First-principles data

SiBrCH3* dissociation to SiCH3* + Br* at the (110) surface of tungsten; harmonic transition-state theory on optB88-vdW//rev-vdW-DF2 (remark: the same calculation in rev-vdW-DF2 missed its lab check on barriers; no saddle, as the path falls straight to the products); log10 of the forward rate constant in s⁻¹ (200 °C) 12.1; log10 of the forward rate constant in s⁻¹ (300 °C) 12.4; log10 of the forward rate constant in s⁻¹ (400 °C) 12.5; log10 of the backward rate constant in s⁻¹ (300 °C, per site at unit coverages) -22.3
the reaction BH2N(C(CH3)(NCH3))(CH3)* → BHN(C(CH3)(NCH3))(CH3)* + H* on Co(0001); harmonic transition-state theory on RPBE//rev-vdW-DF2 (remark: a lower, chelated state may have been missed); log10 of the forward rate constant in s⁻¹ (200 °C) 7.4; log10 of the forward rate constant in s⁻¹ (300 °C) 8.4; log10 of the forward rate constant in s⁻¹ (400 °C) 9.1
SiH2Br(a) → SiHBr(a) + H(a) on the Si-terminated (110) face of Mo5Si3; harmonic transition-state theory on rev-vdW-DF2 (remark: this method missed its lab check on barriers); log10 of the forward rate constant in s⁻¹ (200 °C) 5.6; log10 of the forward rate constant in s⁻¹ (300 °C) 7.0; log10 of the forward rate constant in s⁻¹ (400 °C) 8.0; log10 of the backward rate constant in s⁻¹ (300 °C, per site at unit coverages) 5.9
reaction Al(acac)I* → AlI* + acac* on Al/Cu-terminated η2-CuAl(001) (axes b < c < a), acac: acetylacetonate; harmonic transition-state theory on r²SCAN+rVV10//rev-vdW-DF2 (remark: the same calculation in rev-vdW-DF2 missed its lab check on barriers); log10 of the forward rate constant in s⁻¹ (200 °C) -4.5; log10 of the forward rate constant in s⁻¹ (300 °C) -1.0; log10 of the forward rate constant in s⁻¹ (400 °C) 1.5; log10 of the backward rate constant in s⁻¹ (300 °C, per site at unit coverages) 7.1
conversion of adsorbed Rh(cod) and adsorbed O into adsorbed Rh and adsorbed cyclo[CH(O)CH2CH2CHCHCH2CH2CH] on rhodium(100), cod: 1,5-cyclooctadiene; harmonic transition-state theory on r²SCAN+rVV10//rev-vdW-DF2 (remark: the same calculation in rev-vdW-DF2 missed its lab check on barriers; the saddle is only one stage's, and another may be higher; DFT didn't follow the whole path); log10 of the forward rate constant in s⁻¹ (200 °C, per site at unit coverages) -8.7; log10 of the forward rate constant in s⁻¹ (300 °C, per site at unit coverages) -5.2; log10 of the forward rate constant in s⁻¹ (400 °C, per site at unit coverages) -2.7; log10 of the backward rate constant in s⁻¹ (300 °C, per site at unit coverages) 0.9
reaction Pt(MeCp)(CH3)3* + O* → Pt(CH3)3* + cyclo[C(CH3)(O)CHCHCHCH]* on Pt(111); harmonic transition-state theory on rev-vdW-DF2 (remark: this method missed its lab check on barriers; only an estimate, as no saddle converged); log10 of the forward rate constant in s⁻¹ (200 °C, per site at unit coverages) 5.1; log10 of the forward rate constant in s⁻¹ (300 °C, per site at unit coverages) 6.4; log10 of the forward rate constant in s⁻¹ (400 °C, per site at unit coverages) 7.4; log10 of the backward rate constant in s⁻¹ (300 °C, per site at unit coverages) -10.9
surface reaction COH* → CO* + H* over θ-CuAl2(101) (Al/Cu termination); harmonic transition-state theory on RPBE//rev-vdW-DF2; log10 of the forward rate constant in s⁻¹ (200 °C) 8.7; log10 of the forward rate constant in s⁻¹ (300 °C) 9.5; log10 of the forward rate constant in s⁻¹ (400 °C) 10.1; log10 of the backward rate constant in s⁻¹ (300 °C, per site at unit coverages) 0.8
reaction MoCp(CO)2(NO)* + O* → MoCp(CO)(NO)* + CO2* on Mo(321) precovered with 10.8 O per nm², A = 1.67 nm²; harmonic transition-state theory on rev-vdW-DF2 (remark: this method missed its lab check on clean surfaces' barriers; the barrier may be too high, as the path starts above the reactants' lowest state; the layer rearranges into a higher form than its reference, and a lower one may exist; may be too fast, as any rise to the separated fragments isn't counted); log10 of the forward rate constant in s⁻¹ (200 °C, per site at unit coverages) -18.2; log10 of the forward rate constant in s⁻¹ (300 °C, per site at unit coverages) -12.7; log10 of the forward rate constant in s⁻¹ (400 °C, per site at unit coverages) -8.9
SiHF2* dissociation to SiF2* + H* at the (100) surface of iridium; harmonic transition-state theory on optB88-vdW//rev-vdW-DF2 (remark: the same calculation in rev-vdW-DF2 missed its lab check on barriers; the saddle is mainly another motion than the bond's breaking); log10 of the forward rate constant in s⁻¹ (200 °C) 12.0; log10 of the forward rate constant in s⁻¹ (300 °C) 12.1; log10 of the forward rate constant in s⁻¹ (400 °C) 12.1; log10 of the backward rate constant in s⁻¹ (300 °C, per site at unit coverages) 2.0
SiH2Cl2(ads) → SiH2Cl(ads) + Cl(ads) on Si-terminated IrSi(011), axes b < a < c, at an F precoverage of 5.1 nm⁻², A = 1.57 nm²; harmonic transition-state theory on RPBE//rev-vdW-DF2 (remark: it may split as it lands; only an estimate, as no saddle converged; the reactant is unbound in this method, so this means little); log10 of the forward rate constant in s⁻¹ (200 °C) 1.2; log10 of the forward rate constant in s⁻¹ (300 °C) 3.1; log10 of the forward rate constant in s⁻¹ (400 °C) 4.5
Ni(CH2CHCH2)2* + H* ⟶ Ni(CH2CHCH2)* + CH3CHCH2* on the mixed Ni-Si termination of NiSi(010) with axes b < a < c; harmonic transition-state theory on rev-vdW-DF2 (remark: this method missed its lab check on barriers; a much lower path may exist; only an estimate, as no saddle converged); log10 of the forward rate constant in s⁻¹ (200 °C, per site at unit coverages) -6.7; log10 of the forward rate constant in s⁻¹ (300 °C, per site at unit coverages) -3.0; log10 of the forward rate constant in s⁻¹ (400 °C, per site at unit coverages) -0.5; log10 of the backward rate constant in s⁻¹ (300 °C, per site at unit coverages) -14.0
the reaction Hf(NH2)CpCl2* + H* → Hf(NH2)CpCl* + HCl* on Hf/N-terminated HfN(100); harmonic transition-state theory on r²SCAN+rVV10//rev-vdW-DF2 (remark: the same calculation in rev-vdW-DF2 missed its lab check on barriers; freeing the products takes more than this barrier; only an estimate, as no saddle converged; a reactant or product has no intact minimum); log10 of the forward rate constant in s⁻¹ (200 °C, per site at unit coverages) -12.1; log10 of the forward rate constant in s⁻¹ (300 °C, per site at unit coverages) -7.6; log10 of the forward rate constant in s⁻¹ (400 °C, per site at unit coverages) -4.4
Al(CH3)2Cl(ads) → Al(CH3)2(ads) + Cl(ads) on RuAl(100) (Al termination, O precoverage 16.7 nm⁻²), A = 1.07 nm²; harmonic transition-state theory on r²SCAN+rVV10//rev-vdW-DF2 (remark: the same calculation in rev-vdW-DF2 missed its lab check on clean surfaces' barriers; the surface itself rearranges; the layer rearranges into a lower form than its reference; it may split as it lands; the layer has a lower arrangement that the search missed; counts from the reactant's rearranged layer; may be too fast, as any rise to the separated fragments isn't counted); log10 of the forward rate constant in s⁻¹ (200 °C) 9.8; log10 of the forward rate constant in s⁻¹ (300 °C) 10.3; log10 of the forward rate constant in s⁻¹ (400 °C) 10.7
elementary step Al(CH3)F* → Al(CH3)* + F* on RhAl(110) (Al/Rh termination) precovered with 6.9 Al(CH3) nm⁻², A = 1.01 nm²; harmonic transition-state theory on r²SCAN+rVV10//rev-vdW-DF2 (remark: the same calculation in rev-vdW-DF2 missed its lab check on clean surfaces' barriers; the layer rearranges into a higher form than its reference, and a lower one may exist; an adsorbed state may be short-lived; the saddle has no imaginary mode on a rigid slab; the surface itself rearranges); log10 of the forward rate constant in s⁻¹ (200 °C) -5.7; log10 of the forward rate constant in s⁻¹ (300 °C) -2.4; log10 of the forward rate constant in s⁻¹ (400 °C) 0.0
N2H4* → 2 NH2* on O-precovered Ru(10-15) (8.9 O/nm²), A = 1.35 nm²; harmonic transition-state theory on RPBE//rev-vdW-DF2 (remark: the layer rearranges into a higher form than its reference, and a lower one may exist; the search may have missed a lower arrangement of the layer); log10 of the forward rate constant in s⁻¹ (200 °C) 8.2; log10 of the forward rate constant in s⁻¹ (300 °C) 9.2; log10 of the forward rate constant in s⁻¹ (400 °C) 9.9; log10 of the backward rate constant in s⁻¹ (300 °C, per site at unit coverages) -8.6
reaction HI* → H* + I* on Ru/Si-terminated CsCl-type RuSi(110) precovered with 5.1 I per nm², A = 0.97 nm²; harmonic transition-state theory on r²SCAN+rVV10//rev-vdW-DF2 (remark: the same calculation in rev-vdW-DF2 missed its lab check on clean surfaces' barriers); log10 of the forward rate constant in s⁻¹ (200 °C) 10.7; log10 of the forward rate constant in s⁻¹ (300 °C) 11.1; log10 of the forward rate constant in s⁻¹ (400 °C) 11.4